First-principles data

α-cristobalite SiO2(101) with 4.9 single silanols per nm², reaction O-Al(iBu)2* → O-AlH(iBu)* + Me2C=CH2 (β-hydride elimination; following O-H* + Al(iBu)3 → O-Al(iBu)2* + isobutane; the grafted Al is bonded to one O and one OH of the surface), 1.63 nm² cell; r2SCAN+rVV10; ε_HOMO of the product slab relative to the vacuum level after removal of any volatile product -6.86 eV; E_LUMO − E_vac of the slab after reaction, with any gaseous byproduct removed -1.57 eV; Δμz per cell (z outward, surface after the step minus surface before, any gaseous product removed) 0.19 e Å
amorphous Si3N4 with NH2 and NH surface densities of 4.3 and 4.3 nm⁻², etch step (*N)2SiF2 + HF(g) + H2O(g) → (*N)SiF3 + *NH + H2O(g) (HF breaking the Si-N back bond, with H2O as the proton's relay; once the site has reacted with 1 HF), central Si with r(Si–F) = 1.59, 1.60 Å and r(Si–N) = 1.71, 1.73 Å before reaction, scissile bond 1.71 Å, A_cell = 1.16 nm²; r2SCAN+rVV10 (remark: its edge-sharing tetrahedra may be unusually reactive; one patch of a glass that a learned potential made; one site of one small amorphous model; the surface is metastable, as it has a lower form); position of the slab's highest occupied electronic level after the step and loss of any gaseous product (vacuum level set to zero) -4.94 eV; vacuum-referenced energy of the slab's lowest unoccupied state after reaction and desorption of any volatile product -1.05 eV; Δμ per cell along the outward normal (final minus initial surface, any gaseous product removed) 0.04 e Å